First-principles data

With HSE06 on r2SCAN geometries, we obtain for an O atom (bonded to 1 In and 2 Ga; 2.84 Å from the defect) at an O vacancy holding two H (charge +2; as one H on metal and a hydroxyl; the missing O was bonded to 4 In; nearest metals In at 2.1 Å, In at 2.3 Å, In at 2.3 Å, In at 2.6 Å and Ga at 3.5 Å) in amorphous multicomponent oxide with In, Ga and Zn cations in a mole ratio of 3:1:2 (remark: such values missed their lab check; a learned potential made the glass) an oxygen-17 quadrupolar coupling C_Q of 5.17 MHz.
With DFT-PBEsol, we obtain for the band of the skeletal bend at CH bonded to two C and Co (mixed with the antisymmetric Co-C stretch of CH bonded to two C and Co; the lower in wavenumber of 2 such; 2 modes per cell) at the reacting site after the step CoCp(CO)2 → Co(C5H5)(CO)* + CO* on clean Ir(111) (simulation cell of 1.0 nm²) (remark: not checked against measurements; the product may have lower forms) an IIR per cell (E ⊥ surface) of 2.3 km/mol.